Simulation summary

CsCl-type IrAl, ε_[001] = -0.75%, uniaxial
functional: PET-OMat-S (machine-learned potential)
volume: 13.7 Å³/atom